| Crystal | Space group | Case | Functional | Remark | Result |
|---|---|---|---|---|---|
| YAgSn | P-6m2 | - | rSCAN | - | density of electronic states g(E) within roughly 0.4 eV on either side of the Fermi level 0.305 states/eV per atom |
| Sr2As2O2TeSe2 | C2/m | - | GGA-PBEsol | - | E_form -1.41 eV/atom |
| TiNbIn | I4mm, No. 107 | in the unit cell of HfNbIn | rev-vdW-DF2 | - | density of electronic states g(E) within roughly 0.2 eV on either side of the Fermi level 1.317 states/eV per atom; mean Fermi speed 2.235 10⁵ m/s |
| InAl3P3Sb | R3m, No. 160 | - | GGA-PBEsol | - | effective mass of electrons 0.33 m0 |
| Mo6RhCu | Pm-3, No. 200 | - | GGA-PBEsol | - | ν (Hill average) 0.344; isotropic aggregate VP 6.129 km/s; vt (polycrystal) 2.989 km/s; Debye temperature from elastic wave velocities 408.6 K |
| Au5Pt3 | P4/mmm, No. 123 | - | MACE-MPA-0 (machine-learned potential) | - | Hill-averaged shear modulus GH 34.28 GPa; aggregate Young's modulus Y (VRH) 96.17 GPa; elastic stiffness coefficient c11 227.3 GPa; elastic stiffness coefficient c12 116.8 GPa; elastic stiffness coefficient c13 151.1 GPa; elastic stiffness coefficient c33 192.2 GPa |
| cobalt monoboride (CoB) | P63/mmc, No. 194 | in the unit cell of IrB | r²SCAN | doubtful: the run may have ended in a false, metastable or unconverged electronic or spin state | density of electronic states g(E) within roughly 0.2 eV on either side of the Fermi level 0.885 states/eV per atom; mean Fermi speed 2.764 10⁵ m/s; DOS spin polarization near EF -15.38 %; maximum local spin moment 1.037 Bohr magnetons |
| Zn5STe4 | R3m | +2.25% shear strain between [11-20] and [0001] | HSE06 | - | frequency of the lowest Γ-point optical mode (negative values denote imaginary frequencies) 31.45 cm^-1 |